Simulation summary

At the r2SCAN+rVV10 level, a fully strained (unrelaxed in-plane) epitaxial Rh layer on Al(111) (1 ML film) shows a work function of 4.63 eV, a shortest distance from the first layer to substrate Al of 2.44 Å, a magnitude of the top layer's Hirshfeld spin moment per atom of 0.00 μB and a top layer's d-band centre relative to the Fermi level of -1.78 eV.

According to r²SCAN, a Zn atom (bonded to 4 O; 2.90 Å from the defect) at an O vacancy (charge +2; the missing O was bonded to 4 Zn; nearest metals Zn at 1.7 Å, Zn at 2.1 Å, Zn at 2.9 Å, Zn at 2.9 Å and Zn at 3.0 Å) in amorphous In-Zn oxide (In:Zn = 1:5) (remark: such values missed their lab check; a learned potential made the glass) has a quadrupole coupling C_Q of ⁶⁷Zn of 27.6 MHz and a field-gradient asymmetry η of 0.66.

According to HSE06 ΔSCF on r2SCAN+rVV10 geometries, a surface Hf atom (bonded to 7 O; 1.8 Å below the adsorbate-free surface's top heavy atom) beside reacted SiMe3(OMe) (split into C3H9Si (on O) and CH3O (on Hf)) on hydroxylated m-HfO<sub>2</sub>(-111) with terminal and bridging OH coverages of 2.3 and 2.3 nm⁻² (adsorbate coverage of 0.76 per nm²) (remark: its lab check passed, but had no case like this; other products may be lower; less sure for a transition metal in a compound) has a core-level Hf 4f7/2 binding-energy shift (relative to the substrate's own line) of 0.18 eV.

According to optB88-vdW//r2SCAN+rVV10, tetrakis(dimethylamido)hafnium adsorbed on a full inhibitor layer of pyridine (bound by pyridine → C5H4N* + ½ H2; 4.5 per nm²) on clean (100) surface of TiN (slab cell with a surface area of 1.78 nm²) (remark: not checked against measurements) has a molecular adsorption energy (negative if bound) of -0.86 eV.

At the r2SCAN on r2SCAN+rVV10 geometries level, an O atom (in CO; bonded to C) of reacted W(CO)6 (split into C5O5W (on Co and Si) and CO (on Co)) on bare CoSi2(111), ending in a Si-Co-Si trilayer (coverage 0.91 per nm²) (remark: other products may be lower) shows a Bader charge of O (ground state) of -1.14 e, a Bader charge of O (with the core hole, counting its charge) of -0.72 e and an adsorbate's gain of Bader electrons with the core hole (which overstates the charge transfer) of 0.98.

At the HSE level, a Zn substitutional on Si (Zn<sub>Si</sub>) in alpha-silicon nitride (substitutional on Wyckoff letter c (multiplicity 6), nitrogen coordination number 4, mean neighbour distance 1.73 Å) shows a zero phonon line (electron capture at charge -1) of 4.58 eV, a relaxation energy (electron capture at charge -1) of 0.84 eV, a mean phonon energy (electron capture at charge -1) of 94 meV, a lower bound on the Huang Rhys factor (electron capture at charge -1) of 9.0, a classical barrier to nonradiative capture (electron capture at charge -1) of 4.17 eV and an emission peak if radiative (electron capture at charge -1) of 3.74 eV.

At the r2SCAN+rVV10 level, the reaction SiHSiH3(g) + H* → SiH2(SiH3)* (insertion in a surface bond) at a surface Ge atom on Ge(001) surface with a 2×1 surface unit cell and H termination (lateral cell area of 2.56 nm²) shows a length of the new Si-Ge bond in the product of 2.38 Å and a length of the new Si-H bond in the product of 1.49 Å.

According to PBE0-D3(BJ)//ωB97X-D3(BJ), the gas-phase dissociative ionization e⁻ + TiCpF2 → TiF2⁺ + Cp + 2 e⁻ (remark: not checked against measurements) has a thermochemical threshold energy at 0 K of 11.98 eV.